## Au6Cu7 [R-3m], (10-11) surface plane, 4.2 Å film
r²SCAN results
remark: doubtful
DOS near EF (about ±0.2 eV): 0.301 states/eV per atom

## Ba6Mg2In [Fmmm], (100) surface plane, 9.1 Å film
PET-OMat-S (machine-learned potential) results
surface energy: 0.3 J/m²

## Sc6PtCu5 [Cmmm]
r²SCAN results
average volume per atom: 17 Å³ per atom

## CsPo [P63/mmc]
PBEsol+D3 results
formation enthalpy: -0.9 eV/atom

## SrCaPt [F-43m], neutral Ca-on-Sr antisite, 48-atom cell
GGA-PBEsol results
calculated occupied-unoccupied gap: 0.000 eV

## Ga2Al3N4P [I-4m2], As-on-N substitution (next to 4 Al), 1 in 20
B3PW91 results
calculated max. energy gap near EF: 1.161 eV
calculated occupied-unoccupied gap: 1.161 eV

## BaAu2Ga2 [I4/mmm]
r²SCAN results
cell length a: 4.578 Å
c: 11.07 Å

## Fe2CoPdNi2, thin film exposing the (100) face, about 11 Å thick (on the ordered crystal's own axes), with Mn for the outermost Ni
r²SCAN results
magnetization M: 2.0 μB/atom

## Zr3SiN [Cmcm], (100) surface, 3.4 Å film
r²SCAN results
DOS near EF (about ±0.2 eV): 0.827 states/eV per atom

## TiNb2Pt [P42/mmc], neutral Nb on the Ti site, 32-atom cell, from the pure elements
GGA-PBEsol results
defect formation enthalpy ΔHf: 0.4 eV

## Hf2ZnC [R-3m], (11-20) surface plane, 9.7 Å film
MS-B86bl results
remark: doubtful: it includes the strain energy of another functional's geometry
surface energy: 2.3 J/m²

## SiC2N4 [Pn-3m], Ge substituting for N, 1 in 16
PET-OMat-S+D3(BJ) (machine-learned potential) results
substitutional energy: 5.2 eV

## SnGe8C [Cm]
GGA-PBEsol results
average volume per atom: 21 Å³ per atom

## HfTa2NbC4 [R3m]
GGA-PBEsol results
elastic stiffness c33: 559.1 GPa
elastic stiffness c44: 256.5 GPa
VRH Poisson's ratio: 0.214
longitudinal sound velocity vl (polycrystalline): 6.963 km s⁻¹
shear sound speed (polycrystalline): 4.201 km s⁻¹
Debye characteristic temperature from elastic data: 617.2 K

## Hf2Cu2SnSiAsP [I212121]
r²SCAN results
mixing energy relative to Hf2Cu2SnSiAs2 and Hf2Cu2SnSiP2 in the P-4m2 structure: 4.672 meV per atom

## ScZn2Ga2 [I4/mmm], Si substituting for Ga, 1 in 10
HSE06 results
DOS near EF (about ±0.4 eV): 0.204 states/eV per atom